We ran PBE0-D3(BJ) on the gas-phase reaction (CH3)3CNH2 → CH3C(CH3)CH3 + NH2 (remark: not checked against measurements) and found that its reaction enthalpy at 298 K is 337.3 kJ/mol and its reaction entropy at 298 K and 1 bar is 184 J/(mol K).